DFT results

We ran r²SCAN on Ni3Ti7 in P63mc, No. 186 and found that its compression modulus is 127 GPa. We ran r2SCAN+rVV10 on Cd2Mg2TeSe3 in C2, No. 5 and found that its rigidity modulus is 15 GPa and its elastic modulus (E) is 41 GPa. When bismuth diselenide (BiSe2) in C2/m, No. 12 is calculated with r2SCAN+rVV10, the compression modulus is 32 GPa. We ran the RPA on formation and cohesion (on r2SCAN's orbitals) on cobalt triphosphide skutterudite (remark: from ferromagnetic hcp Co) and found that its E_f (RPA) is -0.48 eV atom⁻¹. Experiment gives it a formation enthalpy of -0.705 eV/atom (298 K). We ran HSE06 on yttrium(III) chloride (YCl3) in C2/m, No. 12 and found that its computed minimum vertical gap between the valence and conduction bands is 6.02 eV. We ran r²SCAN on 4H-zinc sulphide and found that its ΔE_f is -0.98 eV atom⁻¹. Measurements on ZnS (phase not stated) find a formation enthalpy of -206 kJ/mol, or -1.068 eV/atom (298 K). We ran PBEsol+DMFT at 600 K, paramagnetic on Mn2LiN3 in Cmc21, No. 36 and found that its maximum DMFT instantaneous local moment √⟨m_z²⟩ is 2.61 μB, its largest long-lived local moment of the paramagnet along a single axis from dynamical mean-field theory is 1.90 μB and its DMFT bandgap E_g in the PM phase is 0.0 eV. We ran r²SCAN on Sc2SeS in R3m and found that its net magnetic moment μ is 0.00 Bohr magnetons per atom. When PtC8S4F12 in P21/c is calculated with r2SCAN+D4, the computed minimum vertical gap between the valence and conduction bands is 1.18 eV. When the Ir7Dy3B2(10-17) surface in R-3m, No. 166 is calculated with r²SCAN, the surface energy per unit area is 2.07 J m⁻². We ran r²SCAN on Ta5TiC3 in C2/m, No. 12 and found that its volume is 13.8 Å^3/atom. We ran DFT (HSE06) on double perovskite strontium copper tellurate and found that its E_g (HSE06 starting point for G₀W₀) is 3.56 eV. When AgNa5O4 in C2/m, No. 12 is calculated with r²SCAN, the rigidity modulus is 24 GPa and the elastic modulus (E) is 63 GPa. We ran r²SCAN on the Y2Ba3O6(100) surface in I4/mmm, No. 139 and found that its surface energy per unit area is 0.76 J m⁻². We ran r²SCAN on RuCr4V5 in R-3m, No. 166 and found that its mass per unit volume is 7.27 g cm⁻³, its decomposition energy ΔE_d (compound minus competing phases) is 37 meV/atom, its crystal binding energy relative to isolated atoms is 4.48 eV atom⁻¹ and its DOS at the Fermi level is 0.64 per eV per atom. We ran r2SCAN, quasi-harmonic to first order on rock-salt lead(II) telluride and found that its α_V/3 at room temperature (r2SCAN) is 25.0 ppm/°C, its r2SCAN-calculated mean Grüneisen constant at room temperature is 2.67 and its α_V B_T (300 K, r²SCAN) is 3.13 MPa/K. In the lab, it shows a linear thermal expansion coefficient of 19.8 10⁻⁶/K (298 K) and a Grüneisen parameter of 2.03 (rocksalt, X-ray diffraction). We ran r2SCAN+U on Ni2LiH3P4O14 in Cc, No. 9 and found that its mass per unit volume is 3.04 g cm⁻³ and its decomposition energy ΔE_d (compound minus competing phases) is -9 meV/atom. When margarite-2M1 (CaAl4Si2O12H2) is calculated with HSE06, the computed E_g is 6.60 eV. When Ni5Co in P4/mmm, No. 123 is calculated with r²SCAN, the ΔE_f is 0.00 eV atom⁻¹. We ran r²SCAN on the Ga8As7P(110) surface in F-43m, No. 216 and found that its surface energy per unit area is 0.74 J m⁻². When Ta3Zr2Ge4 in Pnma, No. 62 is calculated with r²SCAN, the compression modulus is 174 GPa. When OsCo3Pr2Si4 in P-4m2, No. 115 is calculated with r²SCAN (remark: 4f moments left out; the magnetic order is undecided), the net magnetic moment μ is 0.00 Bohr magnetons per atom. When Ca2Pt2Ge in Fdd2 is calculated with r²SCAN, the compression modulus is 79 GPa. We ran r²SCAN on HfSe in Pnma, No. 62 and found that its volume is 19.8 Å^3/atom.